According to r²SCAN+rVV10, Pca2_1 ZrO2:Ge with 3.12% Ge on the cation sublattice and 3.12% uncompensated O vacancies on the O sublattice (no applied stress, one quasirandom Zr31GeO62 supercell, single-domain homogeneous reversal by way of the T phase (P4_2/nmc)) (remark: this method missed its lab check; real films switch at far lower fields) has an intrinsic coercive field from the maximum slope of the switching path, forward of 8.3 MV/cm and a homogeneous-switching coercive field from the path's steepest slope, backward of 7.1 MV/cm. At the DFT-PBEsol level, polar orthorhombic Hf0.5Zr0.5O2 with Ti substituting for 6.25% of the cations ((001) film with εxx = εyy = -2% in the film plane, one Hf15Zr15Ti2O64 SQS supercell, homogeneous reversal, former spacer layers carrying the polarization afterwards and former polar layers acting as spacers) (remark: the same calculation in r2SCAN+rVV10 missed its lab check; real films switch at far lower fields) shows an intrinsic coercive field from the maximum slope of the switching path, forward of 15.6 MV/cm and a homogeneous-switching coercive field from the path's steepest slope, backward of 15.7 MV/cm. According to DFT-PBEsol, In-doped wurtzite GaN with In on 33.3% of cation sites ((0001) thin film, in-plane biaxial strain +3%, one Ga32In16N48 quasirandom supercell, homogeneous ferroelectric switching along the path through the planar h-BN-like configuration) (remark: the same calculation in r2SCAN+rVV10 missed its lab check; real films switch at far lower fields) has an intrinsic coercive field from the maximum slope of the switching path, forward of 29.0 MV/cm and a homogeneous-switching coercive field from the path's steepest slope, backward of 29.2 MV/cm. At the r²SCAN+rVV10 level, polar orthorhombic (Pca21) ZrO2 with Bi on 12.5% of the cation sites and compensating vacancies on 3.12% of the O sites (stress-free, single Zr28Bi4O62 special quasirandom structure, collective polarization reversal through the Pbcm intermediate with oxygen crossing the cation planes) (remark: this method missed its lab check; real films switch at far lower fields) shows an intrinsic coercive field from the maximum slope of the switching path, forward of 14.4 MV/cm and a homogeneous-switching coercive field from the path's steepest slope, backward of 12.4 MV/cm. According to r²SCAN+rVV10, B-doped wurtzite AlN with B on 4.17% of cation sites ((0001) thin film, in-plane biaxial strain 0%, one Al46B2N48 quasirandom supercell, homogeneous ferroelectric switching along the path through the planar h-BN-like configuration) (remark: this method missed its lab check; real films switch at far lower fields) has an intrinsic coercive field from the maximum slope of the switching path, forward of 37.8 MV/cm and a homogeneous-switching coercive field from the path's steepest slope, backward of 37.8 MV/cm. According to DFT (LDA), polar orthorhombic (Pca21) Hf0.5Zr0.5O2 with Ca on 3.12% of the cation sites and compensating vacancies on 1.56% of the O sites ((111) layer under equibiaxial strain of -2%, one Zr16Hf15CaO63 special quasi-random cell, domain-wall-free polarization reversal through the tetragonal phase) (remark: the same calculation in r2SCAN+rVV10 missed its lab check; the tetragonal structure is distorted; real films switch at far lower fields) has an intrinsic coercive field from the maximum slope of the switching path, forward of 9.1 MV/cm and a homogeneous-switching coercive field from the path's steepest slope, backward of 7.5 MV/cm. According to DFT-PBEsol, polar orthorhombic (Pca21) HfO2 with Sn on 25% of the cation sites (stress-free, one quasi-random Hf24Sn8O64 cell, uniform polarization reversal with oxygen crossing the cation planes, through Pbcm) (remark: the same calculation in r2SCAN+rVV10 missed its lab check; real films switch at far lower fields) has an intrinsic coercive field from the maximum slope of the switching path, forward of 16.6 MV/cm and a homogeneous-switching coercive field from the path's steepest slope, backward of 16.6 MV/cm. According to DFT-r2SCAN, polar o-ZrO2 co-doped on the cation sublattice with La (3.12%) and Nb (3.12%) (stress-free, single Zr30LaNbO64 special quasirandom structure, collective polarization reversal through the Pbcm intermediate with oxygen crossing the cation planes) (remark: the same calculation in r2SCAN+rVV10 missed its lab check; real films switch at far lower fields) has an intrinsic coercive field from the maximum slope of the switching path, forward of 14.6 MV/cm and a homogeneous-switching coercive field from the path's steepest slope, backward of 14.6 MV/cm. At the DFT (LDA) level, polar orthorhombic (Pca21) Hf0.5Zr0.5O2 with Sm on 6.25% of the cation sites and compensating vacancies on 1.56% of the O sites (stress-free, one quasi-random Hf15Zr15Sm2O63 cell, uniform polarization reversal with oxygen crossing the cation planes, through Pbcm) (remark: the same calculation in r2SCAN+rVV10 missed its lab check; real films switch at far lower fields) shows an intrinsic coercive field from the maximum slope of the switching path, forward of 17.6 MV/cm and a homogeneous-switching coercive field from the path's steepest slope, backward of 16.9 MV/cm. According to r²SCAN+rVV10, polar orthorhombic ZrO2 with Ce substituting for 12.5% of the cations (no applied stress, one quasirandom Zr28Ce4O64 supercell, single-domain homogeneous reversal by way of the T phase (P4_2/nmc)) (remark: this method missed its lab check; real films switch at far lower fields) has an intrinsic coercive field from the maximum slope of the switching path, forward of 7.2 MV/cm and a homogeneous-switching coercive field from the path's steepest slope, backward of 6.6 MV/cm. According to DFT-PBEsol, polar orthorhombic (Pca21) HfO2 with Ba on 3.12% of the cation sites and compensating vacancies on 1.56% of the O sites ((111) film at -2% biaxial strain, one quasi-random Hf31BaO63 cell, uniform polarization reversal through the tetragonal structure) (remark: the same calculation in r2SCAN+rVV10 missed its lab check; the tetragonal structure is no minimum here, so the path may pass by others; real films switch at far lower fields) has an intrinsic coercive field from the maximum slope of the switching path, forward of 21.7 MV/cm and a homogeneous-switching coercive field from the path's steepest slope, backward of 11.2 MV/cm. According to r²SCAN+rVV10, polar orthorhombic ZrO2 with Ti substituting for 6.25% of the cations (film orientation (111), biaxial strain +2%, one Zr30Ti2O64 SQS, switching path: uniform, via Pbcm, oxygen through the cation planes) (remark: this method missed its lab check; real films switch at far lower fields) has an intrinsic coercive field from the maximum slope of the switching path, forward of 12.9 MV/cm and a homogeneous-switching coercive field from the path's steepest slope, backward of 13.8 MV/cm. At the DFT (LDA) level, wurtzite ZnO ((0001) film at +2% biaxial strain, uniform polarization reversal through the layered hexagonal structure) (remark: the same calculation in r2SCAN+rVV10 missed its lab check; real films switch at far lower fields) shows an intrinsic coercive field from the maximum slope of the switching path, forward of 20.7 MV/cm and a homogeneous-switching coercive field from the path's steepest slope, backward of 20.7 MV/cm. According to DFT (LDA), wurtzite Al0.67Sc0.33N with Ti on 2.08% of the cation sites and C on 2.08% of the anion sites (stress-free, one quasi-random Al31Sc16TiCN47 cell, uniform polarization reversal through the layered hexagonal structure) (remark: the same calculation in r2SCAN+rVV10 missed its lab check; real films switch at far lower fields) has an intrinsic coercive field from the maximum slope of the switching path, forward of 7.6 MV/cm and a homogeneous-switching coercive field from the path's steepest slope, backward of 7.3 MV/cm. At the r²SCAN+rVV10 level, wurtzite AlN with In on 33.3% of the cation sites ((0001) film at -1% biaxial strain, one quasi-random Al32In16N48 cell, uniform polarization reversal through the layered hexagonal structure) (remark: this method missed its lab check; real films switch at far lower fields) shows an intrinsic coercive field from the maximum slope of the switching path, forward of 47.5 MV/cm and a homogeneous-switching coercive field from the path's steepest slope, backward of 47.8 MV/cm. According to DFT-r2SCAN, polar orthorhombic (Pca21) Hf0.5Zr0.5O2 with Ga on 6.25% of the cation sites and compensating vacancies on 1.56% of the O sites (film orientation (111), biaxial strain -1%, one Hf15Zr15Ga2O63 SQS, switching path: uniform, via Pbcm, oxygen through the cation planes) (remark: the same calculation in r2SCAN+rVV10 missed its lab check; real films switch at far lower fields) has an intrinsic coercive field from the maximum slope of the switching path, forward of 16.8 MV/cm and a homogeneous-switching coercive field from the path's steepest slope, backward of 15.1 MV/cm.